Computed values

1. Fe6Cu3PdNi2 (space group No. 123): DFT (PBEsol) lowest zone-center optical phonon frequency (negative if imaginary) 55.08 cm-1
2. Mn3Co2PtIr2 (space group No. 42): r2SCAN meta-GGA (remark: not the ground state; doubtful: the cells may be in different spin or electronic states, so their differences needn't come from the stated change) ΔE_f -0.22 eV atom⁻¹